Crystal  Symmetry  System  Functional  Remark  Result
RuAsTe  P2₁/c, No. 14  electron trapped by its own lattice distortion  DFT (r2SCAN)  no self-trapped carrier was found  trapping energy 0.00 eV
Ba₂DySbO₆  Fm3̄m, No. 225  Si_Sb defect  r2SCAN with HSE06 band edges  further charges may be stable  unpaired electrons (charge 0) 1; unpaired electrons (charge -1) 0.00
rhombohedral bismuth triiodide  -  self-trapped hole (STH)  r2SCAN+rVV10  -  trapping energy 0.25 eV; level above valence band 1.31 eV; distortion energy 1.06 eV
Rb4Mg3H10  Cmce  Mg vacancy, site 4a at 0 0 0  hybrid DFT (HSE06)  -  transition level above valence band (+2/0) 2.04 eV; transition level below conduction band (+2/0) 2.43 eV; transition level above valence band (0/-2) 3.00 eV; transition level below conduction band (0/-2) 1.47 eV